Computed values

At the r²SCAN+U level, MnFe3Sb2(PO4)6 in P1 shows a Mn magnetic moment of -3.31 Bohr magnetons.
According to r²SCAN, Sc3MnPd2 in Pmmm, orthorhombic has a Mn magnetic moment of 3.70 Bohr magnetons and a Pd magnetic moment of 0.04 Bohr magnetons.
According to r²SCAN, Ba5InSi2 in I4/mcm, tetragonal has an In magnetic moment of 0.43 Bohr magnetons.
At the r²SCAN level, FeCoPd2 in Cm, monoclinic shows a Fe magnetic moment of 3.24 Bohr magnetons and a Co magnetic moment of 2.14 Bohr magnetons.
According to r²SCAN, NiPt2Cu in I4/mmm, tetragonal has a Ni magnetic moment of 1.10 Bohr magnetons, a Pt magnetic moment of 0.29 Bohr magnetons and a Cu magnetic moment of 0.05 Bohr magnetons.
At the r²SCAN+U level, Cu3MgMn4O12 in Im-3 shows a Cu magnetic moment of -0.66 Bohr magnetons, a Mn magnetic moment of 2.57 Bohr magnetons and an O magnetic moment of -0.06 Bohr magnetons.
At the r²SCAN+U level, Cs2NpO2(SO4)2 in P21/c, monoclinic shows a Np magnetic moment of 0.80 Bohr magnetons.
At the r²SCAN+U level, Mn2IrO6 in Pnnm, orthorhombic shows a Mn magnetic moment of 2.91 Bohr magnetons and an Ir magnetic moment of -0.56 Bohr magnetons.
According to r²SCAN, NbFe2Pd in P4/mmm, tetragonal has a Nb magnetic moment of -0.94 Bohr magnetons, a Fe magnetic moment of 2.28 Bohr magnetons and a Pd magnetic moment of -0.10 Bohr magnetons.
At the r²SCAN level, Ti4Mn3Ru in Pmmm, orthorhombic shows a Ru magnetic moment of 0.19 Bohr magnetons.
At the r²SCAN+U level, NaMgUCl6 in P-31c, trigonal shows a U magnetic moment of 2.72 Bohr magnetons.
According to r²SCAN+U, Ce6WO12 in R-3, rhombohedral has a Ce magnetic moment of 0.79 Bohr magnetons and a W magnetic moment of 0.46 Bohr magnetons.
At the r²SCAN level, NbFe4Pt in F-43m, cubic shows a Nb magnetic moment of -0.81 Bohr magnetons, a Fe magnetic moment of 2.61 Bohr magnetons and a Pt magnetic moment of 0.26 Bohr magnetons.
According to r²SCAN, Na5MnS4 in Pmmn, orthorhombic has a Mn magnetic moment of 3.58 Bohr magnetons.
At the r²SCAN level, Co3Ni4Rh2 in C2/m shows a Rh magnetic moment of 0.91 Bohr magnetons.
At the r²SCAN level, VPdPt2 in P4/mmm, tetragonal shows a V magnetic moment of 1.64 Bohr magnetons, a Pd magnetic moment of -0.13 Bohr magnetons and a Pt magnetic moment of -0.15 Bohr magnetons.